Simulation summary

clean Co(0001) surface, Cl atom (bonded to 3 Co of the surface; one of 2 alike) of reacted GaCl3 (split into ClGa (on Co) and 2 × Cl (on Co)), θ = 1.19 nm⁻² by RPBE ΔSCF on r2SCAN+rVV10 geometries (remark: its lab check passed, but had no case like this; other products may be lower) → Cl 2p3/2 binding energy (referenced to the Fermi level, calibrated to one measured line) 198.71 eV
adsorbate-free Ge(100) with buckled Ge-Ge dimers in a p(2×2) arrangement, Cl atom (bonded to Al, and to Ge of the surface) of intact adsorbed AlCl3, θ = 0.78 nm⁻² by HSE06 ΔSCF on r2SCAN+rVV10 geometries (remark: its lab check passed, but had no case like this) → Cl 2p3/2 BE (vs. E_vac of the adsorbate-free surface, one-point calibration to experiment) 203.95 eV
hydroxylated m-HfO2(-111) with terminal and bridging OH coverages of 2.3 and 2.3 nm⁻², Cl atom (in Cl4W; bonded to W, and to Hf of the surface; Cl-W 2.64 Å, Cl-surface Hf 2.59 Å) of the adsorbed product of the step O-H* + WCl5 → O-WCl4* + HCl, θ = 0.76 nm⁻² by r2SCAN ΔSCF on r2SCAN+rVV10 geometries (remark: its lab check passed, but had no case like this; the product may have lower forms) → Cl 2p3/2 BE (vs. E_vac of the adsorbate-free surface, one-point calibration to experiment) 203.64 eV
hydroxylated α-Al2O3(1-102) surface with 4.1 terminal and 4.1 bridging OH groups per nm², Cl atom (bonded to Al of the surface; accepting 2 H bonds from O) of reacted SiMe3Cl (split into C3H9Si (on O) and Cl (on Al)), θ = 0.82 nm⁻² by HSE06 ΔSCF on r2SCAN+rVV10 geometries (remark: its lab check passed, but had no case like this; other products may be lower) → Cl 2p3/2 BE (vs. E_vac of the adsorbate-free surface, one-point calibration to experiment) 203.59 eV
clean Pd(111) surface, Cl atom (in Cl3Si; bonded to Si, and to Pd of the surface) of reacted Si2Cl6 (split into Cl3Si (on Pd), 2 × Cl (on Pd) and ClSi (on Pd)), θ = 0.95 nm⁻² by PBEsol ΔSCF on r2SCAN+rVV10 geometries (remark: its lab check passed, but had no case like this; other products may be lower) → Cl 2p3/2 binding energy (referenced to the Fermi level, calibrated to one measured line) 198.24 eV
clean Rh(111) surface, Cl atom (bonded to Mo) of intact adsorbed MoCl5, θ = 1.01 nm⁻² by r2SCAN ΔSCF on r2SCAN+rVV10 geometries (remark: its lab check passed, but had no case like this; includes a rearrangement of the slab; a charge-transfer final state, so the main line may lie higher) → Cl 2p3/2 binding energy (referenced to the Fermi level, calibrated to one measured line) 197.25 eV
pristine InP (110) facet, Cl atom (in Cl2HSi; bonded to Si; one of 2 alike) of reacted SiHCl3 (split into Cl2HSi (on P) and Cl (on In)), θ = 0.68 nm⁻² by r2SCAN ΔSCF on r2SCAN+rVV10 geometries (remark: its lab check passed, but had no case like this; other products may be lower) → Cl 2p3/2 BE (vs. E_vac of the adsorbate-free surface, one-point calibration to experiment) 205.05 eV
ZrO2(-111) (monoclinic, clean surface), Cl atom (bonded to 2 Zr of the surface) of reacted GeCl4 (split into Cl3Ge (on O and Zr) and Cl (on Zr)), θ = 0.75 nm⁻² by r2SCAN ΔSCF on r2SCAN+rVV10 geometries (remark: its lab check passed, but had no case like this; other products may be lower) → Cl 2p3/2 BE (vs. E_vac of the adsorbate-free surface, one-point calibration to experiment) 203.29 eV